Calculated properties

Compound  Symmetry  Theory  Formation energy [eV per atom]
ordered RbCl0.5I0.5  R-3m  RPBE  -1.8